* Pt5SSe9 (P3m1), neutral Se vacancy (site 9 of 9), 60-atom cell, from the pure elements: rVV10 formation enthalpy 1.7 eV
* MgLu2TiO6 (P21/c), Bi-for-Ti substitution, 1 in every 4 substituted: HLE17 total spin magnetic moment of the cell 1 μB, maximum site-projected spin moment 0.174 μB
* Pd7Ge (Fm-3m), neutral Ge vacancy, supercell of 32 atoms: vdW-DF2 near-Fermi-level density of states (DOS, window half-width ≈ 0.4 eV) 1.411 states/eV per atom
* W5Mo3 (P4/mmm), (110) surface, 4.4 Å film: r²SCAN work function Φ 4.5 eV
* Yb5Ag3 (Fmmm): GGA-PBEsol lattice parameter a 10.86 angstrom, lattice parameter b 10.87 angstrom, lattice parameter c 14.18 angstrom
* MgAu6 (P4/mmm), Li substituting for Au (8-fold site), 1 in 24: r²SCAN lattice parameter a 4.001 angstrom, lattice parameter c 8.147 angstrom, mean dopant–neighbour distance over the 8 closest atoms 2.765 angstrom, relative variation of the volume per atom -0.730 %
* BaTa6O16 (Amm2), Ru substituting for Ta (site 4 of 4), 8.33% Ru: r²SCAN total spin magnetic moment of the cell 3 μB, maximum site-projected spin moment 1.639 μB
* wolframite-type nickel(II) tungstate, As-for-O substitution (next to 2 Ni and 1 W), 1 in every 16 substituted: HISS (remark: not the ground state) calculated largest spacing between adjacent energy levels near the Fermi level 1.989 eV, calculated energy gap between occupied and unoccupied states 1.989 eV, total spin magnetic moment of the cell 7 μB, maximum site-projected spin moment 1.788 μB [measured: undoped NiWO4 (wolframite, P2/c): band gap 2.97 eV]
* RbNaPb2SbAs (Cm): r2SCAN0 calculated energy band gap 1.1 eV
* NaBi3O4Br2 (Amm2), (110) surface, 5.9 Å film: N12 (remark: doubtful: it includes the strain energy of another functional's geometry) specific surface energy 0.5 J/m²
* Ca2IrB (R3m), neutral B vacancy, supercell of 28 atoms: HSE near-Fermi-level density of states (DOS, window half-width ≈ 0.4 eV) 0.450 states/eV per atom
* HfPdCuIn (F-43m), (110) facet, t_film = 11.3 Å: GGA-PBEsol near-Fermi-level density of states (DOS, window half-width ≈ 0.2 eV) 0.570 states/eV per atom
* FeNi5 (Cmmm), (010) facet, t_film = 10.4 Å: GGA-PBEsol calculated energy band gap 0.0 eV
* YCuPb (P63mc), (10-10) surface, 7.9 Å film: r²SCAN specific surface energy 1.4 J/m²
* fluorite plutonium(IV) oxide, P-for-O substitution, 3.12% P-doped: HSE total spin magnetic moment of the cell 63 μB, maximum site-projected spin moment 3.623 μB
* Zr2PdAu3 (P4mm), neutral Zr-on-Au antisite (next to 5 Au and 5 Zr), 24-atom cell: HSE near-Fermi-level density of states (DOS, window half-width ≈ 0.4 eV) 0.494 states/eV per atom
* LiH2N (C2/c), sheet, 1 layer: optB88-vdW electron effective mass m* 0.61 m_e
* β-HgS (F-43m), Ta substituting for Hg, 1 in 16: r²SCAN lattice parameter a 5.951 angstrom, mean dopant–neighbour distance over the 4 closest atoms 2.360 angstrom, relative variation of the volume per atom 0.625 %
* Ca3Ir4Sn4 (I-43m), (100) facet, t_film = 8.0 Å: LDA (VWN) near-Fermi-level density of states (DOS, window half-width ≈ 0.2 eV) 0.712 states/eV per atom
* H2MnPCO6 (C2/m): PBEsol+DMFT largest long-lived d-shell local moment in the paramagnetic state 4.882 μB, highest instantaneous on-site magnetic moment of the d electrons 4.893 μB
* Ta2W (Cmcm): r²SCAN heat of formation -0.1 eV/atom
* Co4Cu (I4/m), (101) facet, t_film = 8.9 Å: GAM calculated energy band gap 0.0 eV
* LiMgCu12Al2 (Imm2): PET-OMAD-S (machine-learned potential) mean atomic volume 12 Å³/atom
* PtNiCuAl (Pmmm), neutral H interstitial, supercell of 32 atoms: r²SCAN near-Fermi-level density of states (DOS, window half-width ≈ 0.4 eV) 0.264 states/eV per atom